At the PBEsol on r2SCAN+rVV10 geometries level, a freestanding HfO2 membrane with (111) faces and 5 cation layers, derived from the centrosymmetric Pbcn polymorph (indexing cell 4.9 Å × 5.7 Å × 5.2 Å, H2O uptake of 2 per 48 Å² per side) (remark: the same calculation in r2SCAN+rVV10 missed its lab check; the bare film is only metastable; it may have no barrier to the lower form; only metastable) shows a ΔE per adsorbed H2O with respect to the clean film (negative when adsorption is favored) of -1.830 eV. According to LDA on r2SCAN+rVV10 geometries, a Pca2_1 ZrO2 (001) slab in vacuum (3 cation layers) (polar axis along c, 2 H2O adsorbed on each surface and 1 H⁺ transferred from the positive to the negative surface per 27 Å² cell) (remark: not checked against measurements; the bare film is only metastable) has a ΔE per cell for H2O uptake by the bare film (ΔE < 0 is favorable) of -9.718 eV. According to one-shot HSE06 on r2SCAN+rVV10 orbitals and geometries, an unsupported 8-cation-layer Hf0.5Zr0.5O2 (100) slab cleaved from the tetragonal P42/nmc phase (indices based on a 3.6 × 3.6 × 5.2 Å unit cell, layered Hf/Zr ordering, 3 adsorbed HF per face, 37 Å² surface cell) (remark: not checked against measurements; the bare film is only metastable; it may have no barrier to the lower form; only metastable) has a ΔE per adsorbed HF with respect to the clean film (negative when adsorption is favored) of -1.836 eV.